Simulation summary

| Crystal | Space group | Case | Method | Remark | Result |
|---|---|---|---|---|---|
| intermetallic Ba₂ZnSn (110) surface | #225 | thickness t = 5.8 Å | sX-LDA | - | calculated band gap 0.00 eV |
| WSTe | #6 | two-dimensional crystal, 2 monolayers | optB88-vdW | - | electron affinity 3.97 eV |
| HgZn₅Se₂Te₄ | #143 | - | r2SCAN | - | calculated widest gap near the Fermi level 0.961 eV; calculated gap between filled and empty levels 0.961 eV |
| Bi2Sb2STe5 | Cm | neutral S-on-Sb antisite (site 2 of 2), 30-atom cell | r²SCAN+D3(BJ) | - | mean outward shift of the defect site's first shell of neighbours 0.016 Å; largest shift of a host atom 0.148 Å |
| ScMnO₃ (scandium manganese oxide) | #14 | N_{O} (site 1 of 3), 1 out of 24 | r²SCAN+rVV10 | not the ground state | net spin moment of the cell 31 μB; largest spin moment on one atom 3.445 μB |
| Al₅PNAsSb₂ | #8 | - | PBEsol | - | volume 21.2 Å³/atom |
| ordered ZrSn₀.₅Ge₀.₅ | #26 | - | r2SCAN | - | density of states within about 0.4 eV of the Fermi level 0.338 states/eV per atom |
| orthorhombic perovskite YGaO₃ | - | Cd_{Y}, 1 out of 8 | LAK | - | calculated widest gap near the Fermi level 4.488 eV; calculated gap between filled and empty levels 0.000 eV |
| fluorite-type PtSn₂ | - | Ca_{Pt}, 1 out of 8 | SOGGA | doubtful | substitution energy 2.60 eV |
| Cd₃Hg₂Zn₂S₇ (cadmium mercury zinc sulfide) | #8 | Bi_{Hg} (site 1 of 2), 1 out of 6 | PBEsol | - | substitution energy 1.06 eV |
| SnSb₂Te₄ | #166 | Nb_{Sn}, 1 out of 4 | HSE06 | - | calculated widest gap near the Fermi level 0.385 eV; calculated gap between filled and empty levels 0.385 eV; net spin moment of the cell 3 μB; largest spin moment on one atom 2.163 μB |
| Hf₂NiSi₂ (hafnium nickel silicide) | #12 | - | r²SCAN+rVV10 | - | volume 15.3 Å³/atom |
| intermetallic MnFe₄Ni (010) surface | #38 | thickness t = 7.1 Å | LDA | - | work function 3.97 eV |
| stannite-type Cu₂ZnGeS₄ | - | Cl_{S}, with 5% chlorine | r2SCAN | - | net spin moment of the cell 1 μB; largest spin moment on one atom 0.196 μB |
| intermetallic MnFe₂Ni₉ | #65 | - | SevenNet-l3i5 (machine-learned potential) | - | bulk modulus 178 GPa |
| intermetallic CaPt₄Al₆ | #187 | In_{Al} (5-fold site), 1 out of 18 | TM | - | density of states within about 0.4 eV of the Fermi level 0.362 states/eV per atom |